1. Hf2Zr2Se7Te (space group Pm), -1.5% uniaxial strain along [100]: B3PW91 theoretical electronic band gap 0.80 eV
2. Cd₃In (space group Pm3̄m), (001)-plane biaxial strain: +2.4%: PBEsol+D3(BJ) theoretical electronic band gap 0.00 eV
3. Co₂Ni₂AgAl₅ (space group P2/m), under 4 GPa: GGA-PBEsol theoretical electronic band gap 0.00 eV
4. Sc2Ni3Cu3 (space group R32): GGA-PBEsol theoretical electronic band gap 0.00 eV